compound, symmetry, system, theory, remark, result
AlB2, P6/mmm, "+2.25% biaxial strain in the (10-10) plane, other dimensions held", WC, doubtful, DOS within ~0.2 eV of E_F 0.132 states/eV per atom
LiNbS3, #161, -, MACE-MPA-0+D3(BJ) (machine-learned potential), -, ΔE_f -1.00 eV per atom
Co2PtPd, Cmmm, -, PET-OMat-S (machine-learned potential), -, V/N 13.4 Å3/atom
MnCo3PbGa3, #146, +2% biaxial strain in the (0001) plane, PW91, -, DOS within ~0.2 eV of E_F 0.553 states/eV per atom; spin polarisation of the electronic states near the Fermi level -16.24 %; largest local spin magnetic moment μ_spin 3.099 Bohr magnetons
Au3Bi, #225, -, DFT (r2SCAN), -, Fermi velocity averaged over the Fermi surface 11.05 10⁵ m/s
CuCd2ZnO4, Pm, -, DFT (PBE), -, density 6.078 g cm⁻³; avg. NN distance r_NN 2.040 Å; unit cell dimension a 5.406 Å; unit-cell edge length b 3.461 Å; cell length c 6.100 Å; β (conventional cell) 91.34 degrees
Mo2SSe2Te, #156, -, GW (G₀W₀@PBE), doubtful, theoretical minimum direct band gap 1.181 eV
InAl3AsBi3, #8, -, MACE-MPA-0 (machine-learned potential), -, V/N 31.8 Å3/atom